Calculated properties

In the lab, LiAlSi2O6 (spodumene, C2/c) shows a refractive index of 1.665 (single crystal, at 589 nm, pale purple gem). We ran G0W0+BSE on LiAlSi2O6 (C222) and found that its binding energy of the lowest direct exciton is 1.222 eV, its energy of the lowest bright exciton is 7.263 eV and its refractive index at 589 nm with excitons is 1.547. We ran MACE-MPA-0 (machine-learned potential) on a S dopant on a N site (S_N) (site 2 of 4) in In3N2P (P1) (1 in 16) and found that its substitution energy is -0.76 eV. When a neutral H interstitial in HfSnS2Te2 (P-3m1) (24-atom cell) is calculated with rVV10, the density of states within about 0.4 eV of the Fermi level is 0.285 states/eV per atom. When SrLa2ZrO6 (R3) is calculated with r2SCAN+D3(BJ)-ATM, the formation energy is -3.61 eV/atom.